SevenNet-l3i5 (machine-learned potential) gives neutral Li in an interstitial position in Nb1 O4 Y1 (P2/c) (relative to the pure elements, supercell of 24 atoms) a defect formation enthalpy ΔH_f of 0.28 eV.